{"formula": "0.25 ML O(hcp)/Ru(0001) in the (2×2) phase", "case": "reaction Hf(OtBu)4 → C16H35HfO4* + H* (by C-H scission, on the surface's metal atoms; Hf(OtBu)4 = tetrakis(tert-butoxo)hafnium), 1.76 nm² cell", "xc": "r²SCAN+rVV10", "transition-state Bader charge of the reacting Ru atom [e]": 0.11, "transition-state Bader charge of the reacting C atom [e]": -0.19, "transition-state Bader charge of the reacting H atom [e]": -0.03}